Within r2SCAN, NiAgPO4 [Pnma, no. 62] is found to have a magnetic moment per atom of 0.00 μB per atom.

Within PBEsol, Co5Ru [Amm2, no. 38] is found to have a magnetic moment per atom of 1.12 μB per atom.

Within PBE+U, ramsdellite MnO2 [Pnma, no. 62] ((001) in-plane biaxial strain of +3%, no out-of-plane cell relaxation) is found to have a magnetic moment per atom of 0.00 μB per atom.

Ni3Fe2Mn [P4/mmm, no. 123] (+0.8% isotropic strain within the (001) plane) was studied in r2SCAN+rVV10, where its magnetic moment per atom equals 1.77 μB per atom.